crystal; case; method; hole mass (harmonic mean over directions) [m_e]; energy relative to the unstrained cell [meV/atom]; shear stress [GPa]
CaC2-type BaO2; +5.4% shear strain between [001] and [100]; PBE; 2.890; 4.400; 1.544